Calculated properties

With LDA, we obtain for polar o-Hf<sub>0.5</sub>Zr<sub>0.5</sub>O<sub>2</sub> co-doped on the cation sublattice with Y (6.25%) and P (6.25%) (mechanically free, single Hf<sub>14</sub>Zr<sub>14</sub>Y<sub>2</sub>P<sub>2</sub>O<sub>64</sub> SQS, monodomain, long axis as 1, polarization as 3, sign of P taken from the fluorite reference) (remark: not checked against measurements) a second-order elastic constant C44 of 77 GPa, a second-order elastic constant C55 of 70 GPa and a second-order elastic constant C66 of 103 GPa.